Crystal & Symmetry & Case & Functional & Remark & E$_{form}$ [eV] \\
\hline
PbSn2S3 & P-1 & neutral Sn vacancy (site 1 of 2), 36-atom cell, from the pure elements & DFT-HSE06 & doubtful: it includes the strain energy of another functional's geometry & 2.41 \\
Nb$_{3}$Ru$_{7}$Ir$_{2}$ & P$\bar{4}$m2, no. 115 & neutral vacant Ir site (Va$_{\mathrm{Ir}}$), relative to the pure elements, supercell of 48 atoms & DFT-PBEsol & - & 3.44 \\
HfTa$_{5}$W$_{6}$ & C2/m, no. 12 & neutral antisite Ta on the W sublattice (Ta$_{\mathrm{W}}$) (14-fold site), relative to the pure elements, supercell of 24 atoms & DFT-PBEsol & - & 0.22 \\
PdAu$_{3}$ & Pmm2, no. 25 & neutral vacant Au site (Va$_{\mathrm{Au}}$) (site 3 of 3), 32-atom simulation cell, Pd-rich chemical potentials & optPBE-vdW & doubtful: it includes the strain energy of another functional's geometry & 0.54 \\
Mo$_{2}$V$_{2}$S$_{5}$Te$_{3}$ & P3m1, no. 156 & neutral vacant Mo site (Va$_{\mathrm{Mo}}$) (next to 6 S), relative to the pure elements, supercell of 36 atoms & rVV10 & - & 4.79 \\
V13Mo3 & Amm2 & neutral V vacancy (site 3 of 7), 32-atom cell, Mo-rich & DFT-r2SCAN & - & 2.91 \\
Hf$_{3}$ZrSe$_{3}$Te$_{5}$ & P3m1, no. 156 & neutral vacant Se site (Va$_{\mathrm{Se}}$) (site 1 of 3), relative to the pure elements, supercell of 48 atoms & HSE06+D3(BJ) & doubtful: it includes the strain energy of another functional's geometry & 4.84 \\
Zr$_{2}$TiS$_{6}$ & P$\bar{3}$m1, no. 164 & neutral vacant Ti site (Va$_{\mathrm{Ti}}$), relative to the pure elements, supercell of 36 atoms & DFT (LDA) & doubtful: it includes the strain energy of another functional's geometry & 7.24 \\
La$_{4}$SSe$_{5}$ & Immm, no. 71 & neutral vacant Se site (Va$_{\mathrm{Se}}$) (site 1 of 2), relative to the pure elements, supercell of 30 atoms & optB88-vdW & doubtful: it includes the strain energy of another functional's geometry & 4.05 \\
Ga$_{2}$Al$_{2}$NP$_{3}$ & P1, no. 1 & neutral antisite Ga on the P sublattice (Ga$_{\mathrm{P}}$) (site 2 of 3), relative to the pure elements, supercell of 32 atoms & MS-PBEl & doubtful: it includes the strain energy of another functional's geometry & 2.90 \\
La2Au3AgAl4 & P-4m2 & neutral La vacancy, 30-atom cell, from the pure elements & DFT-PBEsol & - & 4.06 \\
La8Ge5Sn & I-4 & neutral Sn-on-Ge antisite (site 1 of 2), 28-atom cell, from the pure elements & SevenNet-0 (machine-learned potential) & - & 0.20 \\